Computed values

crystal	symmetry	method	result
Cu3Au-type Ir<sub>3</sub>Nb	-	DFT-LDA	N(E) within ~0.4 eV of E<sub>F</sub> 0.448 states/eV per atom
Ta<sub>2</sub>HfSi<sub>2</sub>	P4/mbm	SCAN+rVV10	formation energy -0.64 eV atom⁻¹
NiLiH<sub>3</sub>	Pm-3m	HSE06 hybrid DFT	N(E) within ~0.4 eV of E<sub>F</sub> 0.130 states/eV per atom
IrBaO<sub>4</sub>	C2/c	optPBE-vdW	max. atomic spin moment m<sub>s</sub> 0.462 Bohr magnetons